Simulation summary

Calculations on the SnMg₇Ag₁₆Ge₈Se₃₂(210) surface in P4̄, no. 81 with r²SCAN yield a surface energy γ of 0.40 J/m2.
With r²SCAN, we obtain for ordered LiMg₀.₅Cd₀.₅TeBr in Pmc2₁, no. 26 a theoretical density of 3.85 g cm⁻³, an E_hull (compound itself excluded from the hull) of 43 meV/atom and a cohesive energy (E_coh) of 2.88 eV per atom.
Calculations on Na₃KSiO₄ in P1̄, no. 2 with r²SCAN yield a total magnetic moment per atom of 0.00 Bohr magnetons per atom.
With RPBE, we obtain for the MnMoP(112̄1) surface in P6̄2m, no. 189 an Ead of N using RPBE of -0.90 eV.
With r²SCAN, we obtain for the A15 GaMo₃(100) surface in Pm3̄n, no. 223 an electron work function of 4.33 eV.
Calculations on CaFe₂WSbP₆O₂₄ in P1, no. 1 with r²SCAN+U yield an atomic volume of 12.9 Å³ per atom.
Calculations on Cu₂YBa₂Si₂ in R3̄m, no. 166 with r²SCAN+rVV10 yield a total magnetic moment per atom of 0.00 Bohr magnetons per atom.
Calculations on the Ti₂ScGeN₂(101̄4) surface in R3̄m, no. 166 with r²SCAN yield an electron work function of 3.32 eV.
With r²SCAN+U, we obtain for geikielite (TiMgO₃) in R3̄, no. 148 a theoretical smallest direct gap of 4.17 eV. In the lab, it shows a band gap of 3.7 eV (geikielite).
With r²SCAN+U, we obtain for AlFeNa₂O₄ in Pc, no. 7 a shear modulus of 35 GPa and a Young's modulus of 93 GPa.
With r²SCAN, we obtain for the AlTc₂Mo₂Ti₂(101̄7) surface in R3̄m, no. 166 a surface energy γ of 2.54 J/m2.
Calculations on Cr₄PaC₄ in I4/m, no. 87 with r²SCAN yield a bulk modulus B0 of 199 GPa.
Calculations on BaNiAs2O7 in P-1 with r²SCAN+U yield a theoretical bandgap energy of 3.79 eV.
Calculations on Nb₃Ti₈SbO₂₆ in P1, no. 1 with HSE06 yield a theoretical smallest direct gap of 3.68 eV.
With r²SCAN, we obtain for PdSrSe in F4̄3m, no. 216 a theoretical density of 6.20 g cm⁻³, an E_hull (compound itself excluded from the hull) of 443 meV/atom and a cohesive energy (E_coh) of 3.95 eV per atom.
With r²SCAN+rVV10, we obtain for Rh₂LaCa₂O₇ in Cmc2₁, no. 36 (remark: the magnetic order is undecided) a total magnetic moment per atom of 0.08 Bohr magnetons per atom.